According to r2SCAN, AlMgSc (space group P6₃/mmc) has a resistivity times mean free path along worst axis of 31.6 ×10⁻¹⁶ Ω m².
According to r2SCAN, Al₄GaRh₅ (space group P4/mmm) has a resistivity times mean free path along worst axis of 19.2 ×10⁻¹⁶ Ω m².
At the r2SCAN level, GaSn (space group Cmcm) shows a resistivity times mean free path along worst axis of 9.76 ×10⁻¹⁶ Ω m².
At the r2SCAN+rVV10 level, BiLaLi (space group P6₃/mmc) shows a resistivity times mean free path along worst axis of 38.4 ×10⁻¹⁶ Ω m².
At the r2SCAN level, La₂CP (space group P1) shows a resistivity times mean free path along worst axis of 145 ×10⁻¹⁶ Ω m².
According to r2SCAN, Pd₄YLa (space group Cmcm) has a resistivity times mean free path along worst axis of 40.8 ×10⁻¹⁶ Ω m².
According to r2SCAN, Pd₈AsP₂ (space group C2/m) has a resistivity times mean free path along worst axis of 25.4 ×10⁻¹⁶ Ω m².
At the r2SCAN level, Rh₂CaSrN₂ (space group P4̄m2) shows a resistivity times mean free path along worst axis of 56.0 ×10⁻¹⁶ Ω m².
According to r2SCAN, RhCo₂Hf₃ (space group P4/mmm) has a resistivity times mean free path along worst axis of 26.0 ×10⁻¹⁶ Ω m² and a spin polarisation of current of 26 %.
According to r2SCAN, Ga₈PtPd₂ (space group C2/m) has a resistivity times mean free path along worst axis of 27.6 ×10⁻¹⁶ Ω m².
According to r2SCAN, MnMg₁₅ (space group P6̄m2) has a resistivity times mean free path along worst axis of 19.1 ×10⁻¹⁶ Ω m² and a spin polarisation of current of 20 %.
At the r2SCAN level, TiScS₃ (space group C2/m) shows a resistivity times mean free path along worst axis of 200 ×10⁻¹⁶ Ω m².
At the r2SCAN level, Mn₂Ta₄Si₅ (space group Ibam) shows a resistivity times mean free path along worst axis of 75.3 ×10⁻¹⁶ Ω m².
At the r2SCAN level, Fe6RhSi (space group P4/mmm) shows a resistivity times mean free path along worst axis of 10.9 ×10⁻¹⁶ Ω m² and a spin polarisation of current of 70 %.
At the r2SCAN level, AuScY (space group Pnma) shows a resistivity times mean free path along worst axis of 45.3 ×10⁻¹⁶ Ω m².
At the r2SCAN level, Al₂Au₂MgBa (space group P3̄m1) shows a resistivity times mean free path along worst axis of 228 ×10⁻¹⁶ Ω m².